According to r²SCAN and HSE06, monoclinic PdRhF₆ (P2₁/c, monoclinic) has a frequency of the highest polar LO mode of 600 cm⁻¹.
At the DFT-r2SCAN level, trigonal SrSbAsO₆ (P312, trigonal) shows a frequency of the highest polar LO mode of 728 cm⁻¹.
At the r²SCAN+U and HSE06 level, monoclinic KTi₂F₇ (P2/m, monoclinic) shows a frequency of the highest polar LO mode of 662 cm⁻¹.
According to r²SCAN and r²SCAN+rVV10, orthorhombic Ga₂Se₃ has a frequency of the highest polar LO mode of 306 cm⁻¹.
According to r²SCAN and HSE06, tetragonal Ca₂CuO₂Cl₂ (I4/mmm, tetragonal) has a frequency of the highest polar LO mode of 684 cm⁻¹.
At the r²SCAN and r²SCAN+rVV10 level, triclinic C₁₆H₁₆CdN₆O₈ (P-1, triclinic) shows a frequency of the highest polar LO mode of 3195 cm⁻¹.
At the r²SCAN+U and PBEsol+U level, monoclinic Co₂Te₃O₈ (C2/c, monoclinic) shows a frequency of the highest polar LO mode of 749 cm⁻¹.
At the DFT-r2SCAN level, monoclinic Ba₂(TeO₂)(TeO₃) (Pm, monoclinic) shows a frequency of the highest polar LO mode of 749 cm⁻¹.
According to r²SCAN+U and HSE06, orthorhombic Na₂CoCl₄ (Pnma, orthorhombic) has a frequency of the highest polar LO mode of 343 cm⁻¹.
At the r²SCAN and HSE06 level, Lu₂MnS₄ thiospinel shows a frequency of the highest polar LO mode of 342 cm⁻¹.
At the DFT-r2SCAN level, monoclinic Ag₂PO₃F (C2/c, monoclinic) shows a frequency of the highest polar LO mode of 1148 cm⁻¹.
At the r²SCAN and r²SCAN+rVV10 level, monoclinic Pd(SO₄)₂ (C2/m, monoclinic) shows a frequency of the highest polar LO mode of 1349 cm⁻¹.
According to DFT-r2SCAN, cubic Tb₃Au₃Sb₄ (I-43d, cubic) has a frequency of the highest polar LO mode of 165 cm⁻¹.
According to DFT-r2SCAN, orthorhombic Ag₂HfS₃ (Cmce, orthorhombic) has a frequency of the highest polar LO mode of 340 cm⁻¹.
According to r²SCAN+U and HSE06, MnTeO3 (Pnma) has a frequency of the highest polar LO mode of 732 cm⁻¹.
According to r²SCAN and r²SCAN+rVV10, hexagonal Ag₂Bi₂Al₂S₃Cl₈ (P-62c, hexagonal) has a frequency of the highest polar LO mode of 564 cm⁻¹.